Computed values

With DFT-PBEsol, we obtain for MoN₉ in Pm-3m a net magnetic moment of 0.00 μB per atom. Calculations on NiS₂ (nickel disulfide) in Pnnm with r2SCAN+rVV10 yield a computed least direct gap of 0.47 eV. With DFT-r2SCAN, we obtain for a (011)-oriented surface of CrAg₂CO₂F₆ in P-1 a surface energy of 0.13 J/m². With r2SCAN+rVV10, we obtain for a (011)-oriented surface of BiSbCl₈ in P2₁/c an ionization potential of 8.17 eV. With DFT-r2SCAN, we obtain for Au₃Os₅W₁₂Ta₁₂ in Im-3 a volume of 16.5 Å³ per atom. Calculations on AuGeNbO₅ in R-3m with DFT-r2SCAN yield a density of 7.09 g/cm³, an energy above competing phases of 309 meV/atom and a cohesive energy of 5.14 eV/atom. Calculations on WScGe₂ in Immm with DFT-r2SCAN yield a net magnetic moment of 0.00 μB per atom. Calculations on Ti₃Al₂O₅ in P-1 with r2SCAN+U yield a volume of 10.7 Å³ per atom. Calculations on V₂Ti₂NiN₃ in P2₁/m with DFT-r2SCAN yield a net magnetic moment of 0.00 μB per atom. Calculations on ZrFeBi in F-43m with DFT-PBEsol yield a volume of 19.9 Å³ per atom. With DFT-HSE06, we obtain for Zr₂PtO₆ in P4₂/mnm a net magnetic moment of 0.00 μB per atom. Calculations on HfScSi in Fmmm with DFT-r2SCAN yield a net magnetic moment of 0.00 μB per atom.